Simulation summary

BrF2K3 (Immm); PET-MAD-S 1.6 (machine-learned potential); formation energy: -2.65 eV atom⁻¹
Cl6LiRb2Ti (P-3m1); SOGGA (remark: doubtful: it includes the strain energy of another functional's geometry); formation energy: -1.83 eV atom⁻¹
AuInSn (F-43m); r2SCAN; formation energy: -0.19 eV atom⁻¹
Au2PdSn6 (C2/m); PBEsol; formation energy: -0.15 eV atom⁻¹